Calculated properties

## AgC4N3 (space group Ima2), Hg substituting for Ag, 1 in 4
r2SCAN+D3(BJ) results
total spin moment ms of the cell: 1 Bohr magnetons
highest spin moment of any atom: 0.290 Bohr magnetons

## MgZrTa2O8 (space group P2), N substituting for O (site 2 of 4), 1 in 16
optB88-vdW results
total spin moment ms of the cell: 1 Bohr magnetons
highest spin moment of any atom: 0.666 Bohr magnetons

## ilmenite-type zinc metastannate (space group R-3, #148), Re dopant on a Zn site, 1 out of 8
DFT (LDA) results
total spin moment ms of the cell: 3 Bohr magnetons

## BaSr2Ti3O9 (space group P4/mmm), N substituting for O (site 4 of 4), 11.1% N
DFT-PBEsol results
total spin moment ms of the cell: 1 Bohr magnetons
highest spin moment of any atom: 0.281 Bohr magnetons

## α-vanadium pentoxide (space group Pmmn, #59), P dopant on an O site (2-fold site), with 10% phosphorus
PBEsol+U results
remark: doubtful: the moment doesn't fit the electron count, so bands are partly filled on this k-mesh
total spin moment ms of the cell: 1.75 Bohr magnetons
highest spin moment of any atom: 0.760 Bohr magnetons

## open-framework silicon (Si24), Re substitutional (site 2 of 3), 1 out of 36
MS-B86bl results
total spin moment ms of the cell: 0.996 Bohr magnetons
highest spin moment of any atom: 0.729 Bohr magnetons

## tetragonal perovskite strontium hafnate, Y dopant on a Hf site, 1 out of 6
WC results
total spin moment ms of the cell: 1 Bohr magnetons

## Pb8S5Se3 (space group Cm), Sb substituting for Se (site 3 of 3), 16.7% Sb
AM05 results
remark: doubtful
total spin moment ms of the cell: 0.000 Bohr magnetons
highest spin moment of any atom: 0.000 Bohr magnetons

## Ag2VPO6 (space group C2/m, #12), Hf dopant on a vanadium site, 1 out of 4
DFT-r2SCAN results
total spin moment ms of the cell: 0.999 Bohr magnetons
highest spin moment of any atom: 0.340 Bohr magnetons

## Ga3Al2N4P (space group Cm, #8), neutral Ga vacancy defect (site 3 of 3), simulation box of 30 atoms
DFT-r2SCAN results
total spin moment ms of the cell: 1 Bohr magnetons

## RbAg2PS2Se2 (space group C2, #5), Pb dopant on an Ag site, 1 out of 8
DFT (LDA) results
remark: doubtful: the moment doesn't fit the electron count, so bands are partly filled on this k-mesh
total spin moment ms of the cell: 0.755 Bohr magnetons
highest spin moment of any atom: 0.143 Bohr magnetons

## gamma-Sr2GeSe4, P dopant on a Se site (3-fold site), 1 out of 16
DFT-PBEsol results
total spin moment ms of the cell: 1 Bohr magnetons
highest spin moment of any atom: 0.369 Bohr magnetons

## ZrTiI4, neutral I vacancy defect (site 2 of 4) in a sheet, simulation box of 36 atoms
DFT-PBEsol results
total spin moment ms of the cell: 1 Bohr magnetons
highest spin moment of any atom: 0.312 Bohr magnetons

## orthorhombic antimony trisulfide, vanadium dopant on a Sb site (3-fold site), 1 out of 16
rVV10 results
total spin moment ms of the cell: 2 Bohr magnetons
highest spin moment of any atom: 1.755 Bohr magnetons

## cubic BAs (space group F-43m), Au substituting for B, 1 in 27
vdW-DF-cx results
total spin moment ms of the cell: 0.079 Bohr magnetons
highest spin moment of any atom: 0.015 Bohr magnetons

## zinc titanium nitride (space group I-42d, #122), neutral F interstitial defect, simulation box of 40 atoms
DFT-r2SCAN results
remark: doubtful: the moment doesn't fit the electron count, so bands are partly filled on this k-mesh
total spin moment ms of the cell: 0.752 Bohr magnetons
highest spin moment of any atom: 0.076 Bohr magnetons

## copper metasilicate (space group Pmma, #51), Mo dopant on a Si site, 1 out of 8
vdW-DF-cx+U results
remark: not the ground state; doubtful: the moment doesn't fit the electron count, so bands are partly filled on this k-mesh
total spin moment ms of the cell: 6.766 Bohr magnetons
highest spin moment of any atom: 0.717 Bohr magnetons

## CdZn4O5 (space group I-4m2, #119), Cu dopant on a Cd site, 1 out of 5
DFT-r2SCAN results
total spin moment ms of the cell: 1 Bohr magnetons
highest spin moment of any atom: 0.601 Bohr magnetons

## Rb2CdSbH (space group P21/m), Al substituting for Cd, 1 in 6
DFT-r2SCAN results
total spin moment ms of the cell: 1 Bohr magnetons
highest spin moment of any atom: 0.048 Bohr magnetons

## Y2MnSe4 (space group I4_1/amd, #141), In dopant on a Mn site, 1 out of 4
mBEEF results
remark: doubtful: the moment doesn't fit the electron count, so bands are partly filled on this k-mesh
total spin moment ms of the cell: 14.89 Bohr magnetons
highest spin moment of any atom: 4.479 Bohr magnetons

## Li2MnF5 (space group C2/c, #15), Pt dopant on a Mn site, 1 out of 4
DFT-PBEsol results
total spin moment ms of the cell: 3 Bohr magnetons
highest spin moment of any atom: 3.139 Bohr magnetons

## beta-gallium selenide (space group P6_3/mmc, #194), Fe dopant on a Ga site, 1 out of 16
rev-vdW-DF2 results
remark: doubtful: the moment doesn't fit the electron count, so bands are partly filled on this k-mesh
total spin moment ms of the cell: 3.465 Bohr magnetons
highest spin moment of any atom: 3.004 Bohr magnetons

## BeCu2Cl4 (space group I-42m, #121), neutral Cl vacancy defect, simulation box of 35 atoms
DFT-PBEsol results
total spin moment ms of the cell: 0.998 Bohr magnetons
highest spin moment of any atom: 0.127 Bohr magnetons

## WMo3S4Se4 (space group Imm2, #44), As dopant on a S site (next to 2 Mo and 1 W), with 12.5% arsenic
HLE16 results
remark: doubtful: the moment doesn't fit the electron count, so bands are partly filled on this k-mesh
total spin moment ms of the cell: 0.873 Bohr magnetons
highest spin moment of any atom: 0.274 Bohr magnetons

## BaMgO2 (space group P4/nmm), H substituting for O (6-fold site), 1 in 16
DFT-PBEsol results
remark: doubtful: the cell isn't fully relaxed
total spin moment ms of the cell: 0.102 Bohr magnetons
highest spin moment of any atom: 0.004 Bohr magnetons

## Ta2VO6 (space group P4_2/mnm, #136), Te dopant on a Ta site, 1 out of 8
Hartree-Fock results
remark: not the ground state; doubtful: the moment doesn't fit the electron count, so bands are partly filled on this k-mesh
total spin moment ms of the cell: 12 Bohr magnetons
highest spin moment of any atom: 2.516 Bohr magnetons

## rock-salt yttrium nitride (space group Fm-3m, #225), Ru dopant on an Y site, 1 out of 16
DFT-r2SCAN results
total spin moment ms of the cell: 1 Bohr magnetons
highest spin moment of any atom: 0.620 Bohr magnetons

## stannite CZTS, Mn dopant on a Cu site, 1 out of 8
DFT-PBEsol results
remark: doubtful: the moment doesn't fit the electron count, so bands are partly filled on this k-mesh
total spin moment ms of the cell: 4.441 Bohr magnetons
highest spin moment of any atom: 3.935 Bohr magnetons

## ScAuSnS2Se (space group Cmcm), As substituting for Se, 1 in 6
HISS results
remark: doubtful
total spin moment ms of the cell: 0.250 Bohr magnetons
highest spin moment of any atom: 0.063 Bohr magnetons

## Ga2AlN3 (space group Cc, #9), Cd dopant on an Al site, 1 out of 6
OFR2 results
total spin moment ms of the cell: 0.995 Bohr magnetons
highest spin moment of any atom: 0.150 Bohr magnetons

## 2H-tungsten ditelluride, Sn dopant on a Te site, 1 out of 16
rSCAN results
remark: doubtful
total spin moment ms of the cell: 0.111 Bohr magnetons
highest spin moment of any atom: 0.018 Bohr magnetons

## Cd3B2O6 (space group P-1, #2), neutral B vacancy defect (site 1 of 2), simulation box of 44 atoms
DFT-r2SCAN results
total spin moment ms of the cell: 1 Bohr magnetons
highest spin moment of any atom: 0.321 Bohr magnetons